Computed values

An interstitial Zn atom (Zn_i) in GaAl3P4 in P-43m, #215 (alloy with an ordered atomic arrangement) was studied in r2SCAN with HSE06 band edges (remark: a further charge may be stable; a lower state may be missing; the guest may have taken a host atom's site), where its lowest charge state that is stable equals 0.00 e.

Within DD-RSH-CAM, an interstitial Fe atom (Fe_i) in ZrO2 (zirconium(IV) oxide) in Pca21, #29 (remark: a lower state may be missing; a further charge may be stable; this method missed its lab check) is found to have a lowest charge state that is stable of -2 e.

A Ru substitutional on Al (RuAl) in InAlP2 in P-4m2, #115 was studied in r2SCAN with HSE06 band edges (remark: a charge may not be stable), where its lowest charge state that is stable equals -2 e.

Within HSE06, W on La's site in cubic La2O3 in Ia-3 (on the 24d site with 6 O neighbours at a mean 2.45 Å) (remark: a charge may not be stable) is found to have a lowest charge state that is stable of -2 e.

Within HSE06, an interstitial Cl atom (Cl_i) in paraguanajuatite (dibismuth triselenide) (remark: a lower state may be missing; the guest may have taken a host atom's site; this method missed its lab check) is found to have a lowest charge state that is stable of -1 e.

Within HSE06, an interstitial W atom (W_i) in GaAlSb2 in P-4m2, #115 (alloy with an ordered atomic arrangement) (remark: a lower state may be missing; this method missed its lab check) is found to have a lowest charge state that is stable of 0.00 e.

Within r2SCAN+rVV10 with HSE06 band edges, an Er substitutional on Mo (ErMo) in 2H-molybdenum(IV) selenide (remark: a charge may not be stable; this method missed its lab check) is found to have a lowest charge state that is stable of -3 e.

Interstitial K in zinc-blende BP in F-43m was studied in HSE06 (remark: a lower state may be missing; a charge may not be stable; the carriers may be the host's own; a further charge may be stable; this method missed its lab check), where its lowest charge state that is stable equals 0.00 e.

Within r2SCAN with HSE06 band edges, an Ag substitutional on Ga (AgGa) in Ga3AlP4 in P-43m, #215 (alloy with an ordered atomic arrangement) is found to have a lowest charge state that is stable of -2 e.

Within HSE06, a Ca substitutional on Ba (CaBa) in rhombohedral barium metatitanate in R3m, #160 (remark: a further charge may be stable) is found to have a lowest charge state that is stable of 0.00 e.

Within HSE06, a Mo substitutional on Zr (MoZr) in zircon (ZrSiO4) (remark: the carriers may be the host's own; a charge may not be stable) is found to have a lowest charge state that is stable of -2 e.

Within r2SCAN+rVV10 with HSE06 band edges, a Co substitutional on Sb (CoSb) in BiSbTe3 in P2/m, #10 (alloy with an ordered atomic arrangement) (remark: a charge may not be stable; this method missed its lab check) is found to have a lowest charge state that is stable of -2 e.

Within r2SCAN+rVV10 with HSE06 band edges, an interstitial Au atom (Au_i) in stibnite (diantimony trisulfide) (remark: a lower state may be missing; a further charge may be stable) is found to have a lowest charge state that is stable of -1 e.

Within HSE06, a K substitutional on Mg (KMg) in magnesium aluminium oxide spinel (remark: a further charge may be stable; not checked against measurements) is found to have a lowest charge state that is stable of -1 e.

An interstitial Ta atom (Ta_i) in HfZrO4 (hafnium zirconate) in P-1, #2 (alloy with an ordered atomic arrangement) was studied in HSE06 (remark: a lower state may be missing; this method missed its lab check), where its lowest charge state that is stable equals -1 e.

Within HSE06, Be on Y's site in rhombohedral YOF in R-3m (remark: not checked against measurements) is found to have a lowest charge state that is stable of -1 e.

A Bi substitutional on Be (BiBe) in wurtzite beryllium monoxide in P63mc, #186 was studied in r2SCAN with HSE06 band edges (remark: a charge may not be stable), where its lowest charge state that is stable equals -5 e.

Within HSE06, a Si substitutional on Cd (SiCd) in Mg3CdTe4 in P-43m, #215 (alloy with an ordered atomic arrangement) (remark: a charge may not be stable) is found to have a lowest charge state that is stable of -1 e.

Within r2SCAN with HSE06 band edges, a Pt substitutional on Al (PtAl) in InAl3P4 in P-43m, #215 (alloy with an ordered atomic arrangement) is found to have a lowest charge state that is stable of -2 e.

A Sr substitutional on Y (SrY) in YAG (yttrium aluminium garnet) in Ia-3d, #230 was studied in DD-RSH-CAM (remark: a further charge may be stable; this method missed its lab check), where its lowest charge state that is stable equals -1 e.

Within HSE06, an In substitutional on Y (InY) in C-type yttrium sesquioxide (8a site, CN = 6 (O), d_avg = 2.28 Å) (remark: a further charge may be stable) is found to have a lowest charge state that is stable of -2 e.

Within r2SCAN with HSE06 band edges, a Rh substitutional on C (RhC) in Si2CN4 (silicon carbodiimide nitride) in Aea2, #41 (remark: a further charge may be stable; a charge may not be stable; the carriers may be the host's own) is found to have a lowest charge state that is stable of -4 e.

An interstitial Ag atom (Ag_i) in corundum-type gallium sesquioxide was studied in r2SCAN with HSE06 band edges (remark: a lower state may be missing), where its lowest charge state that is stable equals 0.00 e.

An interstitial As atom (As_i) in ordered inverse spinel dizinc stannate in P4122, #91 was studied in HSE06 (remark: a lower state may be missing; this method missed its lab check), where its lowest charge state that is stable equals 0.00 e.

Bi on Zn's site in zinc-blende ZnSe in F-43m was studied in DD-RSH-CAM (remark: a further charge may be stable; a lower state may be missing), where its lowest charge state that is stable equals -1 e.

Within r2SCAN with HSE06 band edges, a Pt substitutional on Nb (PtNb) in ferroelectric lithium metaniobate (remark: a further charge may be stable) is found to have a lowest charge state that is stable of -3 e.

Within DD-RSH-CAM, a Pb substitutional on Al (PbAl) in B3 aluminum monophosphide (remark: a lower state may be missing; a charge may not be stable; a further charge may be stable; this method missed its lab check) is found to have a lowest charge state that is stable of -1 e.

Within HSE06, a Ba substitutional on In (BaIn) in InAl3As4 in P-43m, #215 (alloy with an ordered atomic arrangement) (remark: not checked against measurements) is found to have a lowest charge state that is stable of -1 e.

An interstitial Cr atom (Cr_i) in α-germanium(II) selenide was studied in DD-RSH-CAM (remark: a lower state may be missing; a further charge may be stable; this method missed its lab check), where its lowest charge state that is stable equals -1 e.

Within HSE06, Pt on Hf's site in HfSiO4 in I41/amd (remark: a further charge may be stable) is found to have a lowest charge state that is stable of -4 e.

Within HSE06, a Si substitutional on Al (SiAl) in ScAl7N8 in Cm, #8 (chemically ordered alloy, 4b site, 4 N neighbors, mean bond length 1.89 Å) (remark: a lower state may be missing; a charge may not be stable; a further charge may be stable; this method missed its lab check) is found to have a lowest charge state that is stable of -1 e.

Interstitial Si in Al4Sb3As in P-43m (an ordered alloy) was studied in DD-RSH-CAM (remark: a lower state may be missing; a charge may not be stable; a further charge may be stable; this method missed its lab check), where its lowest charge state that is stable equals -2 e.